First-principles data

β-Si3N4, P–P complex (P_Si–P_Si), net spin 0 μB at charge 0 and 1 μB at charge -1 by HSE06 hybrid DFT (remark: it has rearranged away from the named sites; one charge is never the lowest (negative U)) → transition level above valence band (0/-1) 4.86 eV, transition level below conduction band (0/-1) 0.91 eV
(110) face of bare tantalum, ordered monolayer of the phosphonic acid C18H39O3P (R-PO(OH)2 → RPO3* + H2, R = octadecyl), 3.72 molecules per nm², 2 per cell by rev-vdW-DF2 (remark: this kind of calculation missed its lab check; such tilts were far too large) → mean tilt of the tails from the surface normal 50 degrees